{"formula": "a-HfO2 with a surface OH coverage of 6.7 per nm²", "case": "reaction O-H* + Hf(NMe2)4 → O-Hf(NMe2)3* + HNMe2 (Hf(NMe2)4 = tetrakis(dimethylamido)hafnium) at a full inhibitor layer of methoxytrimethylsilane (bound by SiMe3(OMe) + H* → SiC3H9* + CH4O; 2.5 per nm²), less one molecule per cell,, cell footprint 1.19 nm², gas pressure set to 10 Pa", "xc": "transition-state theory on rev-vdW-DF2//r2SCAN+rVV10", "remark": "not checked against measurements; from a constrained structure, not a true saddle; one patch of a glass that a learned potential made; with estimated vibrations", "log10 of the net rate per site in s⁻¹, ignoring competing reactions (150 °C)": 1.0, "log10 of the net rate per site in s⁻¹, ignoring competing reactions (250 °C)": -0.2, "log10 of the net rate per site in s⁻¹, ignoring competing reactions (350 °C)": -1.0}
{"formula": "amorphous Si3N4 with surface densities of 4.3 NH2 and 4.3 NH per nm²", "case": "reaction NH2* + EtOH → OEt* + NH3 (EtOH = ethanol), cell footprint 1.16 nm², gas pressure set to 10 Pa", "xc": "transition-state theory on rev-vdW-DF2//r2SCAN+rVV10", "remark": "this method missed its lab check on sticking probabilities; its edge-sharing tetrahedra may be unusually reactive; one patch of a glass that a learned potential made; the slab has a lower form; with estimated vibrations", "log10 of the net rate per site in s⁻¹, ignoring competing reactions (150 °C)": -10.6, "log10 of the net rate per site in s⁻¹, ignoring competing reactions (250 °C)": -8.8, "log10 of the net rate per site in s⁻¹, ignoring competing reactions (350 °C)": -7.6, "log10 of the net rate per site in s⁻¹, ignoring competing reactions (450 °C)": -6.8}
{"formula": "a-SiO2 with a surface OH coverage of 4.1 per nm²", "case": "reaction [C2H3O2]* + HfCp(OMe)3 → OMe* + [C2H3O2]Hf(C5H5)(OMe)2 (HfCp(OMe)3 = (cyclopentadienyl)trimethoxohafnium) at a full inhibitor layer of acetic acid (bound by AcOH + OH* → C2H3O2* + H2O; 3.4 per nm²), less one molecule per cell,, cell footprint 1.45 nm², gas pressure set to 10 Pa", "xc": "transition-state theory on rev-vdW-DF2//r2SCAN+rVV10", "remark": "not checked against measurements; one patch of a glass that a learned potential made; the slab has a lower form; with estimated vibrations", "log10 of the net rate per site in s⁻¹, ignoring competing reactions (150 °C)": -7.7, "log10 of the net rate per site in s⁻¹, ignoring competing reactions (250 °C)": -7.2, "log10 of the net rate per site in s⁻¹, ignoring competing reactions (350 °C)": -6.8}
{"formula": "bare Ru(0001)", "case": "reaction [C2F3O2]* + Ru(EtCp)2 → EtCp* + [C2F3O2]Ru(EtCp)* (Ru(EtCp)2 = bis(ethylcyclopentadienyl)ruthenium) at a full inhibitor layer of CF3COOH (bound by CF3COOH → C2O2F3* + ½ H2; 6.3 per nm²), 1.57 nm² cell, gas at 10 Pa", "xc": "transition-state theory on r2SCAN+rVV10", "remark": "not checked against measurements; a structure isn't fully relaxed; a surface atom is drawn up, over an unknown barrier; from a constrained structure, not a true saddle; its electronic state is in doubt; the final products' energy is unknown; with estimated vibrations", "log10 of the net rate per site in s⁻¹, ignoring competing reactions (150 °C)": -102.4, "log10 of the net rate per site in s⁻¹, ignoring competing reactions (250 °C)": -83.1, "log10 of the net rate per site in s⁻¹, ignoring competing reactions (350 °C)": -70.0}
{"formula": "a-Al2O3 with a surface OH coverage of 7.2 per nm²", "case": "reaction [C6H6N]* + Mo(PhEt)2 → [C6H6N]Mo(PhEt)* + PhEt (Mo(PhEt)2 = bis(ethylbenzene)molybdenum) at a full inhibitor layer of aniline (bound by aniline + OH* → C6H6N* + H2O; 4.5 per nm²), cell footprint 1.11 nm², gas pressure set to 10 Pa", "xc": "transition-state theory on optB88-vdW//r2SCAN+rVV10", "remark": "not checked against measurements; crowded by its periodic images; from a constrained structure, not a true saddle; one patch of a glass that a learned potential made; the slab has a lower form; with estimated vibrations", "log10 of the net rate per site in s⁻¹, ignoring competing reactions (150 °C)": -41.6, "log10 of the net rate per site in s⁻¹, ignoring competing reactions (250 °C)": -34.1, "log10 of the net rate per site in s⁻¹, ignoring competing reactions (350 °C)": -29.0}
{"formula": "bare TiN(100) slab", "case": "reaction SiMe3(OMe) → C4H11OSi* + H* (by C-H scission, on the surface's metal atoms; SiMe3(OMe) = methoxytrimethylsilane), cell footprint 1.16 nm², gas pressure set to 10 Pa", "xc": "transition-state theory on r2SCAN+rVV10", "remark": "this method missed its lab check on sticking probabilities; assumes that the H is carried off; with estimated vibrations", "log10 of the net rate per site in s⁻¹, ignoring competing reactions (150 °C)": -7.2, "log10 of the net rate per site in s⁻¹, ignoring competing reactions (250 °C)": -6.2, "log10 of the net rate per site in s⁻¹, ignoring competing reactions (350 °C)": -5.5, "log10 of the net rate per site in s⁻¹, ignoring competing reactions (450 °C)": -4.9}
{"formula": "W (110), bare", "case": "reaction Mo(NtBu)2(NMe2)2 → Mo(NtBu)(NMe2)2* + NtBu* (Mo(NtBu)2(NMe2)2 = bis(tert-butylimido)bis(dimethylamido)molybdenum) at a full inhibitor layer of butylphosphonic acid (bound by BuPO3H2 → PC4H10O3* + ½ H2; 5.4 per nm²), cell footprint 1.48 nm², gas pressure set to 10 Pa", "xc": "transition-state theory on r2SCAN+rVV10", "remark": "not checked against measurements; a structure isn't fully relaxed; a surface atom is drawn up, over an unknown barrier; from a constrained structure, not a true saddle; its electronic state is in doubt; the final products' energy is unknown; the inhibitors move aside, over an unknown barrier; the top may be a constrained point on the way into the layer; with estimated vibrations", "log10 of the net rate per site in s⁻¹, ignoring competing reactions (150 °C)": -130.7, "log10 of the net rate per site in s⁻¹, ignoring competing reactions (250 °C)": -107.0, "log10 of the net rate per site in s⁻¹, ignoring competing reactions (350 °C)": -90.8}